Simulation summary

hydroxylated wurtzite ZnO(10-10) bearing terminal OH, bridging OH and H$_2$O at 3.0, 3.0 and 3.0 per nm² respectively, Ti atom (in C9H21O3Ti; bonded to 3 O, and to O of the surface) of the adsorbed product of the step O-H* + Ti(OiPr)4 → O-Ti(OiPr)3* + iPrOH, θ = 0.75 nm⁻² by r²SCAN ΔSCF on r²SCAN+rVV10 geometries (remark: not checked against measurements; the product may have lower forms; less sure for a transition metal in a compound) => initial-state part of the Ti 2p3/2 shift (relative to Ti bonded to 4 O in gaseous Ti(OiPr)4) -0.16 eV